rutile TiO2 with 1 V for Ti and 1 N for O in 16 formula units, lowest arrangement found, stress-free, space group Cm by r2SCAN+rVV10 (remark: not checked against measurements) -> ECoN(V) 4.3, largest deviation of V from its ideal lattice site 0.24 Å, largest deviation of O from its ideal lattice site 0.07 Å, largest deviation of N from its ideal lattice site 0.09 Å